Calculated properties

r²SCAN run on L10 PdZn (P4/mmm), (101) facet finished: adsorption energy of H by r2SCAN = -0.28 eV
r²SCAN run on AlSi₃Ti₂ (Amm2), (001) facet finished: adsorption energy of H by r2SCAN = 0.24 eV